According to PBEsol+DMFT, LiFeW2O8 in C2/c, #15 (remark: not the ground state) has a largest lasting moment of a d shell in the paramagnet of 4.669 μB and a largest instantaneous moment of a d shell of 4.702 μB.

According to PBEsol+DMFT, a (100)-oriented MnAu3 surface in I4/mmm, #139 (6.0 Å thick film) has a largest lasting moment of a d shell in the paramagnet of 4.047 μB and a largest instantaneous moment of a d shell of 4.105 μB.

According to PBEsol+DMFT, substitutional Bi on the Si site in CuInSiO4 in Imma, #74 (substitution level 1/6) has a largest lasting moment of a d shell in the paramagnet of 0.000 μB and a largest instantaneous moment of a d shell of 0.172 μB.

At the PBEsol+DMFT level, substitutional Ge on the O site (site 5 of 5) in β-V2O5 (substitution level 1/20) shows a largest lasting moment of a d shell in the paramagnet of 1.261 μB and a largest instantaneous moment of a d shell of 1.851 μB.